We ran SevenNet-l3i5 (machine-learned potential) on TaNbAsO₇F (space group No. 38) and found that its average volume per atom is 11.7 Å³/atom.
When Mn₄NbGa₃ (space group No. 139) is calculated with PET-OMat-S (machine-learned potential), the average volume per atom is 13.4 Å³/atom.
When TaV₅Rh₂ (space group No. 115) (+1% (001) biaxial strain) is calculated with GGA-PBEsol, the average volume per atom is 14.0 Å³/atom.
We ran r2SCAN meta-GGA on In2AlNAs2 (space group P-3m1) and found that its average volume per atom is 17.8 Å³/atom.